Calculated properties

## orthorhombic HfRb2O3 in Cmcm, No. 63
HSE06+D3 results
calculated least direct gap: 5.28 eV
density: 5.90 g/cm³

## Sm2O2Te in I4/mmm
HSE results
remark: 4f levels left out
calculated least direct gap: 2.98 eV
calculated band gap with spin-orbit coupling: 2.02 eV

## CsDySb2Te5 in Pnma
r²SCAN results
remark: 4f levels left out
calculated least direct gap: 1.13 eV

## rhombohedral KNb3O12Se2 in R32, No. 155
r2SCANh results
calculated least direct gap: 4.61 eV
calculated band gap with spin-orbit coupling: 4.45 eV
density: 4.04 g/cm³
energy above competing phases: 21 meV/atom

## rhombohedral RuSn3In3Si2AsO8 in R3, No. 146
r2SCANh results
calculated least direct gap: 2.18 eV
calculated band gap with spin-orbit coupling: 2.18 eV
density: 6.12 g/cm³
energy above competing phases: 180 meV/atom

## AlSbTe in Pnma
HSE results
calculated least direct gap: 1.56 eV

## rhombohedral CuBiTeSe in R3m, No. 160
HSE results
calculated least direct gap: 0.81 eV
density: 7.15 g/cm³
energy above competing phases: 18 meV/atom

## tetragonal GaFe4Ti2As in P4/mmm, No. 123
HSE results
calculated least direct gap: 1.71 eV

## monoclinic CaNaKSiS4 in P2, No. 3
HSE results
calculated least direct gap: 4.04 eV
density: 2.22 g/cm³
energy above competing phases: 46 meV/atom

## orthorhombic In2Ca5P6 in Pbam, No. 55
HSE results
calculated least direct gap: 1.18 eV

## PbZrS3 in Pnma
HSE results
calculated least direct gap: 1.65 eV

## orthorhombic InNaCs2As2 in Ibam, No. 72
HSE results
calculated least direct gap: 1.66 eV
calculated band gap with spin-orbit coupling: 1.47 eV